crystal; space group; system; functional; remark; result
monoclinic HfO₂; P2₁/c, no. 14; pair made of a F-on-O substitution and an O vacancy defect, -1 charge state, on two oxygen sites, the first with 4 hafnium neighbors at 2.14–2.25 Å, the second with 3 at 2.04–2.14 Å; DFT (r2SCAN); such values missed their lab check; "mean O 1s BE shift vs. defect-free bulk in the initial-state approximation (2 atoms 3.9 Å from the defect centre, lower-valued of 2 groups at this distance) -0.15 eV; initial-state chemical shift of the oxygen 1s binding energy, referenced to the perfect lattice, for the atom with the higher value of 2 distinct kinds lying 3.9 Å from the centre of the defect -0.05 eV; O 1s binding energy shift relative to defect-free bulk in the initial-state approximation (single atom 4.3 Å from the defect centre) -0.41 eV; O 1s binding energy shift relative to defect-free bulk in the initial-state approximation (single atom 4.5 Å from the defect centre) -0.08 eV"
monoclinic ZrO2; P21/c; As on Zr's site, charge +1; DFT (r2SCAN); such values missed their lab check; "O 1s binding energy shift relative to defect-free bulk in the initial-state approximation (single atom 3.0 Å from the defect centre) -0.54 eV; O 1s binding energy shift relative to defect-free bulk in the initial-state approximation (single atom 3.5 Å from the defect centre) 0.12 eV; O 1s binding energy shift relative to defect-free bulk in the initial-state approximation (single atom 3.7 Å from the defect centre) 0.21 eV"